At the DFT-HSE06 level, substitutional nitrogen (N_O) near the interface in an amorphous Al$_{2}$O$_{3}$-on-InGaZnO$_{4}$ stack, both layers amorphous (at a depth of 5.2 Å in amorphous Al$_{2}$O$_{3}$ from interface 2, 3-fold coordinated by Al) (remark: one site in one model; a metastable level; includes a wider rearrangement of the stack; not converged with the cell's size; this method missed its lab check; includes rebonding) shows a vertical level above valence band of amorphous InGaZnO4 (charge +1 to +2) of 0.08 eV, a relaxation energy after the vertical transition (charge +1 to +2) of 2.10 eV and a mass-weighted displacement ΔQ between the charge states (+2/+1) of 6.9 amu^½ Å.
At the DFT-HSE06 level, interstitial O near the interface of amorphous SiO$_{2}$ on amorphous InGaZnO$_{4}$ (model 2) (d = 5.2 Å from interface 2 into a-InGaZnO$_{4}$, bonding: 1 O (q = +2), 1 Si + 2 Zn (q = -2)) (remark: one site in one model; the defect moves or rebonds away from this site; its depth differs with its charge; this method missed its lab check; includes rebonding) shows a vertical level above valence band of amorphous InGaZnO4 (charge +1 to 0) of 3.40 eV, a relaxation energy after the vertical transition (charge +1 to 0) of 2.25 eV, a vertical level above valence band of amorphous InGaZnO4 (charge 0 to +1) of -0.13 eV, a relaxation energy after the vertical transition (charge 0 to +1) of 1.28 eV and a mass-weighted displacement ΔQ between the charge states (+1/0) of 16.5 amu^½ Å.